Relaxed structures from a DFT study of the aqueous cleavage of the Ti-O bond of Ti(OH)3-OTi(OH)3 (a cluster model of TiO2) by OH⁻; 4 further explicit waters, hydrolysis

They can include metastable forms and fragments. Learned potentials proposed many of the starting structures.

The reactants' complex (15 H, 12 O and 2 Ti atoms, charge -1, singlet), relaxed in B3LYP-D4 in a continuum of water:
29
pbc="F F F"
O -1.808 2.828 0.639
Ti -1.377 2.331 -1.109
O -1.767 3.685 -2.295
O -2.362 0.894 -1.59
O 0.347 1.942 -1.069
Ti 1.684 0.628 -0.829
O 1.225 -0.818 -1.588
O 3.294 1.27 -1.527
O 1.87 0.315 1
O 1.831 -3.282 -0.676
O -1.371 -1.504 -0.954
O -1.293 -1.378 1.826
O -0.429 1.128 2.355
O 1.356 -2.271 1.869
H -2.733 2.943 0.908
H -1.15 4.408 -2.491
H 0.389 -2.101 1.91
H -0.431 -1.311 -1.191
H 3.755 0.821 -2.25
H 1.765 -0.609 1.339
H 1.617 -2.398 -1.081
H -2.051 -0.035 -1.37
H -1.383 -1.501 0.031
H -2.026 -1.657 2.394
H -1.086 -0.437 2.078
H -0.922 1.76 1.782
H 0.419 0.961 1.88
H 1.141 -3.88 -0.999
H 1.496 -2.73 1.008

The products' complex (15 H, 12 O and 2 Ti atoms, charge -1, singlet), relaxed in B3LYP-D4 in a continuum of water:
29
pbc="F F F"
O -0.756 0.702 1.608
Ti -2.106 -0.25 0.625
O -1.909 -2.056 0.953
O -3.808 0.278 1.167
O -1.812 0.11 -1.011
Ti 1.829 0.027 -1.226
O 1.654 -0.02 0.602
O 1.629 1.722 -1.797
O 3.428 -0.725 -1.696
O 0.451 -0.954 -1.914
O 0.124 -3.334 -0.453
O -0.667 3.365 1.055
O 1.991 -2.601 1.498
O -0.873 2.623 -1.614
H -0.751 0.571 2.57
H -1.254 -2.585 0.434
H -4.387 0.824 0.615
H -0.667 2.407 1.314
H 0.714 2.142 -1.788
H 4.123 -0.272 -2.201
H -0.452 -0.594 -1.655
H 0.793 0.279 1.008
H 0.272 -2.574 -1.06
H 1.902 -1.649 1.248
H 0.23 3.677 1.249
H 0.801 -3.197 0.249
H 1.608 -2.663 2.386
H -0.828 3.016 -0.711
H -1.275 1.732 -1.453

The products' complex (15 H, 12 O and 2 Ti atoms, charge -1, singlet), relaxed in B3LYP-D4 in a continuum of water:
29
pbc="F F F"
O -0.192 0.152 1.947
Ti -1.743 -0.373 1.152
O -1.752 -2.171 1.536
O -3.351 -0.015 2.028
O -1.68 -0.58 -0.697
Ti 2.07 -0.432 -0.958
O 2.293 -0.221 0.916
O 1.508 1.064 -1.533
O 3.644 -0.986 -1.783
O 0.762 -1.747 -1.213
O 0.621 -3.464 0.91
O 0.458 2.94 0.084
O -1.919 1.857 0.677
O -0.995 1.335 -2.551
H 0.725 0.002 1.594
H -0.932 -2.701 1.385
H -3.658 0.903 2.071
H 0.98 2.972 0.9
H -0.054 1.275 -2.238
H 4.132 -0.446 -2.423
H -0.166 -1.415 -1.12
H 2.71 -0.957 1.391
H 0.757 -2.871 0.126
H -1.045 2.276 0.437
H 0.908 2.257 -0.483
H 1.29 -3.179 1.551
H -2.533 2.091 -0.035
H -1.262 2.247 -2.364
H -1.576 0.19 -1.308

The reactants' complex (15 H, 12 O and 2 Ti atoms, charge -1, singlet), relaxed in B3LYP-D4 in a continuum of water:
29
pbc="F F F"
O -1.795 0.99 1.185
Ti -1.575 0.32 -0.565
O -1.039 2.456 -0.938
O -2.809 0.706 -1.913
O 0.079 -0.132 -1.024
Ti 1.817 -0.63 -0.535
O 1.86 -0.817 1.355
O 2.969 0.764 -1.052
O 2.178 -2.087 -1.285
O 1.443 2.913 -0.072
O -0.418 -3.401 -1.349
O -2.158 -1.431 -0.209
O 0.742 1.565 2.232
O -0.596 -2.101 2.089
H -2.091 0.345 1.847
H -0.095 2.665 -0.667
H -1.106 2.696 -1.875
H 0.468 -2.981 -1.349
H 3.653 0.691 -1.733
H 0.235 -1.638 1.853
H 1.28 2.495 0.811
H -3.266 -0.03 -2.349
H -1.016 -2.724 -0.968
H -3.096 -1.631 -0.062
H -1.179 -1.937 1.319
H -0.175 1.399 1.913
H 1.203 0.712 2.063
H 2.054 2.285 -0.518
H 2.435 -1.459 1.798
